Simulation summary

Crystal  System  Functional  Remark  Result
decomposition of surface-bound CH₃N to surface-bound CH₂N and hydrogen adatom on Mo(110)  -  r2SCAN+rVV10//rev-vdW-DF2  not checked against measurements  ΔE_rxn (species adsorbed separately) -0.22 eV
bare monoclinic HfO2(-111)  surface O atom (bonded to 2 Hf, and to Al of the adsorbate; level with the adsorbate-free surface's top heavy atom) beside intact adsorbed AlEt3, coverage 0.76 per nm²  r2SCAN ΔSCF on r2SCAN+rVV10 geometries  its lab check passed, but had no case like this  O 1s XPS binding energy referred to the vacuum level of the surface before adsorption and calibrated to a single measured peak 535.15 eV; oxygen 1s core-electron binding energy shift (ΔCEBE) from the same level in the substrate -0.34 eV; O 1s BE shift from the substrate line (initial-state part only) -0.75 eV; O 1s final-state shift vs. the substrate line 0.41 eV
t-ZrO₂:Yb (P42/nmc) with 12.5% Yb on the cation sublattice and 3.12% charge-compensating V_O on the O sublattice  no applied stress, one SQS realization with cell contents Zr₂₈Yb₄O₆₂  r2SCAN+rVV10  this method missed its lab check  energy above the polar orthorhombic phase (Pca2_1) -38.0 meV per formula unit
*CH₃OH → *CH₃O + *H on t-WSi₂(112) (tetragonal phase, Si-terminated)  -  r2SCAN+rVV10//rev-vdW-DF2  the same calculation in rev-vdW-DF2 missed its lab check  forward barrier Ea,fwd, referenced to the adsorbed reactant 0.49 eV; energy of the activated complex relative to the reactant in the gas phase -0.38 eV
surface-bound CH₃F on silicon-terminated Mo₃Si(110)  -  detailed balance with unit sticking on optB88-vdW//rev-vdW-DF2  the same calculation in rev-vdW-DF2 missed its lab check on binding energies  log10(k_des/s⁻¹) at 200 °C 11.7; log10(k_des/s⁻¹) at 300 °C 12.1; log10(k_des/s⁻¹) at 400 °C 12.4
clean Ru(0001)  reaction HfCl4 → HfCl3* + Cl* at a full inhibitor layer of (dimethylamino)trimethylsilane (bound by SiMe3(NMe2) → SiC5H14N* + ½ H2; 1.9 per nm²), less one molecule per cell,, 1.57 nm² supercell, gas pressure 10 Pa  transition-state theory on r2SCAN+rVV10  not checked against measurements; with estimated vibrations  Arrhenius activation energy for reaction from the adsorbed state (250 °C) 0.71 eV; log10(A / s⁻¹) for the reaction from the adsorbed state at 250 °C 13.1; log10(k/s⁻¹) from the adsorbed state at 250 °C 6.3; log10 of the rate constant of the reverse reaction in s⁻¹ at 250 °C 8.4; log10 of the forward rate per site in s⁻¹ at 250 °C, ignoring the reverse reaction 4.1
h-BN-like AlN with 41.7% Sc substitution on the cation sublattice, layers constrained to be planar  epitaxial constraint: wurtzite-phase (0001), biaxial strain 0%, single quasirandom configuration, Al₂₈Sc₂₀N₄₈  HSE06 on r2SCAN+rVV10 geometries  this method missed its lab check  calculated E_gap (counting any defect levels) 2.29 eV
gas-phase electron–SbH₂(SH) collision process yielding the SbH(SH)⁺ fragment ion, a neutral H atom and 2 free electrons  -  PBE0-D3(BJ)//ωB97X-D3(BJ)  not checked against measurements  0 K thermochemical limit for the reaction 10.38 eV
a 4-atom Mo cluster on Co(0001)  lowest heaped or upright form  RPBE  -  minimum Mo–Mo distance within the cluster 2.38 Å; nearest-neighbor distance to a surface Co atom 2.39 Å; total Bader charge of the cluster 0.86 e; μ_spin(cluster), Hirshfeld 0.6 μ_B; cluster–support adhesion energy, E_adh (gas-phase cluster fixed in the adsorbed geometry as reference, positive for binding) 8.91 eV
an N vacancy near the interface of Si3N4 on the polar faces of Al0.25Ga0.75N  1.2 Å into the amorphous Si3N4 from interface 1, the metal face, (0001), of Al0.25Ga0.75N against Si3N4, at a site bonded to 1 Ga + 2 Si  HSE06  one site in one model; the glass itself may hold the carrier; this method missed its lab check  trap energy ET − Ev in Al₀.₂₅Ga₀.₇₅N band-edge reference, vertical transition +1 → 0 3.85 eV; energy gained by relaxing the defect in charge state 0 from the geometry of charge state +1 0.92 eV; trap energy ET − Ev in Al₀.₂₅Ga₀.₇₅N band-edge reference, vertical transition 0 → +1 2.07 eV; energy gained by relaxing the defect in charge state +1 from the geometry of charge state 0 0.86 eV; mass-weighted atomic displacement on charge capture or emission, ΔQ (+1/0) 2.4 amu^½ Å
gas-phase reaction CH3F → CHF + H2  -  rev-vdW-DF2//ωB97M-V  the same calculation in ωB97M-V missed its lab check on main-group barriers; the saddle lies below the separated products  ΔH‡ at 298 K for one step 378.0 kJ mol⁻¹
Na adatom on pristine freestanding monolayer h-BN  adatom binding site, substrate supercell of 72 atoms  HSE06+rVV10 on r2SCAN+rVV10 geometries  -  E_HOMO vs. vacuum level on the side with the atom -3.21 eV; LUMO energy relative to the vacuum level on the atom's side -1.83 eV
4H-silicon carbide  substitutional Ni on the Si site (Ni_Si), 4H polytype, charge -1, spin 3/2, on the hexagonal site of Si, about C3v symmetry, nucleus: C with 4 Si at 1.88 to 1.89 Å, 4.75 Å from the atom with the most spin, mean of 3 alike  DD-PBE0 on HSE06 geometries  -  isotropic ¹³C hyperfine coupling constant 3.56 MHz; anisotropic ¹³C HFC A_aniso (A∥ = A_iso + 2A_aniso) 0.74 MHz; Voronoi spin population of the atom 0.018 electrons
a-Si₃N₄ with 4.3 NH₂/nm² and 4.3 NH/nm²  reaction Mo(cht)(CO)3 → Mo(cht)(CO)2* + CO (Mo(cht)(CO)3 = tricarbonyl(cycloheptatriene)molybdenum), 1.16 nm² supercell, gas pressure 10 Pa  transition-state theory on ωB97M-V//r2SCAN+rVV10  r2SCAN+rVV10 missed its lab check on sticking probabilities; its edge-sharing tetrahedra may be unusually reactive; one patch of a glass that a learned potential made; the slab has a lower form  Arrhenius activation energy for reaction from the adsorbed state (250 °C) 1.49 eV; log10(k/s⁻¹) from the adsorbed state at 250 °C -2.2; log10 of the rate constant of the reverse reaction in s⁻¹ at 250 °C 2.7; log10 of the reactive sticking probability at 250 °C -11.7
amorphous In-Ga oxide (In:Ga = 3:1)  O atom (bonded to 3 In and 1 Ga; 3.00 Å from the defect) at an O vacancy holding one H (charge -1; as H on metal; the missing O was bonded to 3 In and 1 Ga; nearest metals Ga at 1.3 Å, In at 1.7 Å, In at 2.6 Å, In at 2.6 Å and In at 3.7 Å)  HSE06 on r2SCAN geometries  such values missed their lab check; a learned potential made the glass; metals trap two of the electrons, and in HSE06 such forms are almost never as stable as charge +1  electric quadrupole coupling constant C_Q of the O-17 nucleus 2.99 MHz
an O vacancy near the interface of HfO2/SiO2 on Si(001)  1.6 Å into the amorphous HfO2 from interface 2, the first interface of SiO2 with HfO2, at a site bonded to 3 Hf  TASK  one site in one model; one charge is only metastable; the glass itself may hold the carrier; the defect moves or rebonds away from this site; a lower structure may be missing; the same calculation in HSE06 missed its lab check  thermodynamic transition level ε(+2/+1) relative to the Si valence band maximum 1.32 eV; thermodynamic transition level ε(+2/0) relative to the Si valence band maximum 1.32 eV